1. Sc4Ag2HgAl (R-3m): DFT-HSE06 (remark: doubtful: differences from other cells or methods may come from unequal k-meshes, smearings or other settings) elastic stiffness constant C44 32.90 GPa
2. Ba₃La₃InO₉ (#146): SevenNet-l3i5 (machine-learned potential) elastic stiffness constant C44 13.32 GPa, Poisson's ratio (Voigt–Reuss–Hill average) 0.366, longitudinal sound velocity vl (polycrystalline) 4.588 km s⁻¹, speed of sound (shear waves, polycrystal) 2.108 km s⁻¹, elastic-constant Debye temperature TD 263.9 K
3. TaMo2N3 (R32): PET-MAD-S 1.6 (machine-learned potential) elastic stiffness constant C44 103.7 GPa, Poisson's ratio (Voigt–Reuss–Hill average) 0.286, longitudinal sound velocity vl (polycrystalline) 5.952 km s⁻¹, speed of sound (shear waves, polycrystal) 3.257 km s⁻¹, elastic-constant Debye temperature TD 496.3 K
4. Al₇NP₆ (#119): PET-MAD-S 1.6+D3(BJ) (machine-learned potential) elastic stiffness constant C44 71.58 GPa, Poisson's ratio (Voigt–Reuss–Hill average) 0.252, empirical-model Hv 8.295 GPa, longitudinal sound velocity vl (polycrystalline) 8.150 km s⁻¹, speed of sound (shear waves, polycrystal) 4.692 km s⁻¹, elastic-constant Debye temperature TD 586.8 K